1. Sr₂ScRuO₆ (Fm-3m): r²SCAN valence-band separation E_v1 − E_v2 within the VBM spin channel 0.35 eV